Task: estimate the r2SCAN, from the optical spectrum result for RuZnSn4 (I4/mcm).
Answer: Drude plasma frequency 2.24 eV